Calculated properties

We ran r²SCAN on Ti2SnSi3 (C2221, No. 20) and found that its mean energy of a set of vacancies is 1.74 eV.

We ran r²SCAN on SrRhSi (P4/nmm) and found that its mean energy of a set of vacancies is 1.93 eV.

We ran r2SCAN+rVV10 on Ba11Bi10 (Immm, No. 71) and found that its mean energy of a set of vacancies is 0.83 eV.

We ran r²SCAN on Ti3Rh5 (Pbam) and found that its mean energy of a set of vacancies is 1.73 eV.